* Zn4Te3Se (I4mm): rVV10 cell volume per atom 27.0 A^3/atom
* AgAlTeSe (I212121): HSE calculated VBM–CBM gap 2.08 eV
* Co8B3C (C2/m, #12): GGA-PBEsol (remark: doubtful: the cell and its end members may not have kept one structure) formation energy referenced to the Pnnm phases of Co2C and Co2B 35.20 meV/atom
* Cr8W (I4/mmm, #139): r²SCAN cell volume per atom 11.8 A^3/atom